Calculated properties

Within DFT-r2SCAN, W₆PtAl (space group Pm-3) (keeping the Nb₆PtAl lattice) is found to have a mean distance to the nearest neighbour of 2.636 Å and a mean distance from the W site to its 14 nearest neighbours of 3.008 Å.
hexagonal Al₄SiC₄ (+3% [1-100] uniaxial strain, lateral dimensions fixed) was studied in DFT-HSE06, where its mean distance to the nearest neighbour equals 1.944 Å, its shortest distance from Al to its first shell of neighbours equals 1.913 Å and its longest distance from Al to its first shell of neighbours equals 2.213 Å.
Within DFT-r2SCAN, NbVFe (space group Imma) (ε_biax = +2.4% in the (010) plane, all other strains zero) (remark: doubtful) is found to have a mean distance to the nearest neighbour of 2.591 Å, a shortest distance from Nb to its first shell of neighbours of 2.843 Å and a longest distance from Nb to its first shell of neighbours of 3.060 Å.
Within DFT-r2SCAN, GeSi₇C₈ (space group F-43m) (keeping the SnSi₇C₈ lattice) is found to have a mean distance to the nearest neighbour of 1.916 Å and a mean distance from the Ge site to its 4 nearest neighbours of 1.978 Å.
Within DFT-r2SCAN, La₂ScSn₂ (space group Immm) (keeping the La₂ScGe₂ lattice) is found to have a mean distance to the nearest neighbour of 2.975 Å and a mean distance from the Sn site to its 3 nearest neighbours of 2.769 Å.
Within DFT-HSE06, rock-salt InN (space group Fm-3m) (+2.25% shear strain between [110] and [001]) is found to have a mean distance to the nearest neighbour of 2.319 Å, a shortest distance from N to its first shell of neighbours of 2.319 Å and a longest distance from N to its first shell of neighbours of 2.319 Å.
RuPt (space group Pm-3m) (keeping the RuAl lattice) was studied in DFT-r2SCAN, where its mean distance to the nearest neighbour equals 2.583 Å and its mean distance from the Pt site to its 8 nearest neighbours equals 2.583 Å.
Within DFT-r2SCAN, HfRh₂Zn (space group I4/mmm) (keeping the TaRh₂Zn lattice) is found to have a mean distance to the nearest neighbour of 2.680 Å and a mean distance from the Hf site to its 12 nearest neighbours of 2.753 Å.